- La3CoSb in Pm-3m, no. 221: HISS (remark: without LO-TO splitting) top zone-centre optical mode 128 cm-1